DFT results

## Y$_{4}$LiSe$_{5}$ [I4/m]
r2SCAN results
average partial charge on lithium by Bader partitioning: 0.91 e
average partial charge on yttrium by Bader partitioning: 1.75 e
average partial charge on selenium by Bader partitioning: -1.58 e

## SnTiS$_{2}$ [P6$_{3}$/mmc]
r2SCAN results
average interband ε₂ between 800 and 2500 nm: 14

## Ni$_{5}$Sr$_{2}$Ge$_{4}$ [C2/m]
r2SCAN results
calculated band-gap energy: 0.00 eV

## Ca3Zr2NbN6 [C2/m]
r2SCAN results
hyperbolic bandwidth: 0.00 eV
average interband ε₂ between 800 and 2500 nm: 0.62

## Bi$_{2}$CrTi$_{6}$ [P$\bar{6}$2m]
r2SCAN results
density of states at the Fermi level: 0.73 per eV per atom

## Ga$_{3}$CoSc [Pm$\bar{3}$m]
r2SCAN results
colour parameter L*: 77
CIELAB a*: 1
CIELAB b*: -1
C* value in CIELAB color space: 1

## CaMg2Sn2 [I4/mmm]
r2SCAN results
compression modulus: 44 GPa

## Zn3(TeO3)2Cl2 [C2/m]
HSE06 results
calculated band-gap energy: 4.08 eV

## AuBa$_{2}$Si [Cmcm]
r2SCAN results
spectral reflectance R(λ) at 450 nm: 31 %
spectral reflectance R(λ) at 550 nm: 37 %
spectral reflectance R(λ) at 633 nm: 36 %
spectral reflectance R(λ) at 650 nm: 37 %

## Sc3Rh2PdGa3 [P-62m]
r2SCAN results
abs. cross section per particle volume (small sphere in water, 400–700 nm): 16 μm²/μm³
abs. cross section per particle volume (small sphere in water, 700–1350 nm): 6.2 μm²/μm³

## PuAgTlCl$_{6}$ [P$\bar{3}$1c]
r2SCAN+rVV10 results
Pu–Cl nearest-neighbor distance: 2.61 Å
Ag–Cl nearest-neighbor distance: 2.72 Å
Tl–Cl nearest-neighbor distance: 3.11 Å

## AlAg$_{3}$Ba$_{3}$ [C2/m]
r2SCAN results
Ba 5p orbital occupancy per atom: 6.0
DOS-weighted average of E − E$_{F}$ over occupied Ba 5p states: -14.39 eV
Ag 4d orbital occupancy per atom: 9.9
DOS-weighted average of E − E$_{F}$ over occupied Ag 4d states: -5.03 eV
Al 3p orbital occupancy per atom: 2.9
DOS-weighted average of E − E$_{F}$ over occupied Al 3p states: -1.89 eV

## TiCr$_{2}$FeO$_{6}$ [P1]
r2SCAN+U results
second-order elastic constant C$_{44}$: 90.1 GPa
second-order elastic constant C$_{55}$: 96.3 GPa
second-order elastic constant C$_{66}$: 79.3 GPa
second-order elastic constant C$_{14}$: -8.5 GPa
second-order elastic constant C$_{15}$: 10.4 GPa
second-order elastic constant C$_{16}$: -3.9 GPa

## IrRuFeNb [Pmmm]
r2SCAN results
average partial charge on niobium by Bader partitioning: 1.40 e
average partial charge on iron by Bader partitioning: 0.41 e
average partial charge on ruthenium by Bader partitioning: -0.59 e
average partial charge on iridium by Bader partitioning: -1.22 e

## Ba$_{2}$Pd$_{4}$GeBi$_{3}$ [P$\bar{4}$m2]
r2SCAN+rVV10 results
Ba 5p orbital occupancy per atom: 6.0
DOS-weighted average of E − E$_{F}$ over occupied Ba 5p states: -13.52 eV
Pd 4d orbital occupancy per atom: 9.4
DOS-weighted average of E − E$_{F}$ over occupied Pd 4d states: -3.01 eV
Ge 4s orbital occupancy per atom: 1.7
DOS-weighted average of E − E$_{F}$ over occupied Ge 4s states: -8.08 eV

## TiFeBiPbO$_{6}$ [Imm2]
r2SCAN+U results
avg. spin mag. moment per Fe (own + induced): 5 Bohr magnetons

## Sc2Co3Al [P63/mmc]
r2SCAN results
hyperbolic bandwidth: 0.00 eV
average interband ε₂ between 800 and 2500 nm: 46

## GaIn$_{3}$Ba [I4mm]
r2SCAN results
real part of the dielectric function at 633 nm: -0.46
ε$_{2}$ at 633 nm: 27

## C12H20AuF6N4Sb [P-1]
r2SCAN+rVV10 results
electric field gradient (EFG) V$_{zz}$ at antimony nuclei: -1.75 ×10²¹ V/m²
asymmetry parameter η of the Sb EFG tensor: 0.18
absolute value of the nuclear quadrupole coupling constant of antimony: 23.0 MHz
highest zero-field quadrupole resonance frequency of the Sb nuclei: 6.86 MHz

## V$_{4}$MnS$_{8}$ [C2/m]
r2SCAN results
heat of formation: -1.13 eV/atom

## Tl2AgCuCl5 [Cmc21]
r2SCAN+U+rVV10 results
electric field gradient (EFG) V$_{zz}$ at silver nuclei: 2.90 ×10²¹ V/m²
asymmetry parameter η of the Ag EFG tensor: 0.43
electric field gradient (EFG) V$_{zz}$ at copper nuclei: -6.20 ×10²¹ V/m²
asymmetry parameter η of the Cu EFG tensor: 0.43
absolute value of the nuclear quadrupole coupling constant of copper: 33.0 MHz
highest zero-field quadrupole resonance frequency of the Cu nuclei: 17.0 MHz

## Zr$_{2}$AmCeO$_{7}$ [Imma]
r2SCAN+U results
abs(m$_{spin}$) on Ce (SOC): 0.92 Bohr magnetons
abs(m$_{spin}$) on Am (SOC): 5.25 Bohr magnetons
total m$_{s}$ (with SOC): 6.84 μB per formula unit

## SnPb$_{3}$Br$_{6}$Cl$_{2}$ [C2/m]
r2SCAN+rVV10 results
CBM effective mass: 0.48 m_0

## SnPdBaGe$_{2}$ [I4mm]
r2SCAN results
electric field gradient (EFG) V$_{zz}$ at barium nuclei: 0.93 ×10²¹ V/m²
asymmetry parameter η of the Ba EFG tensor: 0.00
absolute value of the nuclear quadrupole coupling constant of barium: 5.33 MHz
highest zero-field quadrupole resonance frequency of the Ba nuclei: 2.66 MHz
electric field gradient (EFG) V$_{zz}$ at palladium nuclei: -0.65 ×10²¹ V/m²
asymmetry parameter η of the Pd EFG tensor: 0.00